Calculated properties

B2GP-PLYP-D3(BJ)//ωB97X-D3(BJ) predicts that the gas-phase dissociative electron attachment e⁻ + Ti(NHMe)4 → Ti(NHMe)3⁻ + NHMe (remark: not checked against measurements; a ground state's spin is unsure) has a minimum energy thermochemically required for the reaction at 0 K of 3.84 eV.
B2GP-PLYP-D3(BJ)//ωB97X-D3(BJ) gives the I-loss channel forming SiH2I⁻ in DEA to gaseous SiH2I2 (remark: not checked against measurements) a minimum energy thermochemically required for the reaction at 0 K of 0.98 eV.
r²SCAN-D4//ωB97X-D3(BJ) predicts that the gas-phase dissociative electron attachment e⁻ + GeH3(SiMe3) → GeH2(SiMe3)⁻ + H (remark: not checked against measurements) has a minimum energy thermochemically required for the reaction at 0 K of 1.69 eV.
B2GP-PLYP-D3(BJ)//ωB97X-D3(BJ) predicts that the gas-phase dissociative ionization e⁻ + HfCp2Cl → HfCp2 + Cl⁺ + 2 e⁻ (remark: not checked against measurements; a ground state's spin is unsure) has a minimum energy thermochemically required for the reaction at 0 K of 18.39 eV.
ωB97M-V//ωB97X-D3(BJ) gives the gas-phase dissociative electron attachment e⁻ + ZnEt(SH) → Zn(SH)⁻ + C2H5 (remark: not checked against measurements) a minimum energy thermochemically required for the reaction at 0 K of 1.12 eV.
r²SCAN-D4//ωB97X-D3(BJ) gives the gas-phase dissociative electron attachment e⁻ + 1-C4H8 → CH2CHCH2CH2 + H⁻ (parent molecule: 1-butene) (remark: not checked against measurements) a minimum energy thermochemically required for the reaction at 0 K of 3.40 eV.
CCSD(T)//ωB97X-D3(BJ) gives the gas-phase dissociative electron attachment e⁻ + BMeI2 → BMeI⁻ + I (remark: not checked against measurements) a minimum energy thermochemically required for the reaction at 0 K of 2.32 eV.
r²SCAN-D4//ωB97X-D3(BJ) predicts that the gas-phase dissociative electron attachment e⁻ + Li(allyl) → Li⁻ + allyl (remark: not checked against measurements) has a minimum energy thermochemically required for the reaction at 0 K of 1.53 eV.
r²SCAN-D4//ωB97X-D3(BJ) predicts that the gas-phase DEA channel Si3H8 + e⁻ → Si2H5⁻ + SiH3 (remark: not checked against measurements) has a minimum energy thermochemically required for the reaction at 0 K of 1.25 eV.
B2GP-PLYP-D3(BJ)//ωB97X-D3(BJ) gives the gas-phase dissociative ionization e⁻ + AlMe2(CF3) → AlMe2 + CF3⁺ + 2 e⁻ (remark: not checked against measurements) a minimum energy thermochemically required for the reaction at 0 K of 12.55 eV.
PBE0-D3(BJ)//ωB97X-D3(BJ) predicts that the formation of the Mo(O)H⁺/Cl⁻ ion pair in electron collisions with free Mo(O)HCl molecules (remark: not checked against measurements) has a minimum energy thermochemically required for the reaction at 0 K of 9.07 eV.
PBE0-D3(BJ)//ωB97X-D3(BJ) predicts that the gas-phase DEA reaction SiH2(OH)2 + e⁻ → SiH(OH)2 + H⁻ (remark: not checked against measurements) has a minimum energy thermochemically required for the reaction at 0 K of 3.22 eV.